DFT results

At the r2SCAN with HSE06 band edges + a polaron self-interaction correction level, Gd on Al's site in zinc-blende AlP (F-43m) (in the growth that favours it most, with chemical potentials relative to the elements of -3.63 eV for Gd and -1.43 eV for Al) (remark: the guest's 4f shell is frozen; not checked against measurements) shows a formation energy E_f of the defect with charge +1 for a Fermi level at the top of the valence band of 2.02 eV.

At the r2SCAN+rVV10 with HSE06 band edges + a hydrogenic model with r2SCAN's band mass level, interstitial Na in Al2SbAs (P-4m2) (an ordered alloy, in the growth that favours it most, with chemical potentials relative to the elements of -0.67 eV for Na) (remark: a lower state may be missing; not checked against measurements) shows a formation energy E_f of the defect with charge 0 for a Fermi level at the top of the valence band of 1.35 eV.